Simulation summary

formula, system, method, remark, ¹⁷O quadrupole coupling C_Q (eQV_zz/h) [MHz]
amorphous InGaZnO4 quenched at 270 K/ps, "O atom (bonded to 2 In and 1 Ga at 1.87 to 2.20 Å), pristine structure from quench run 2", LAK on r²SCAN geometries, such values missed their lab check; a learned potential made the glass, 5.53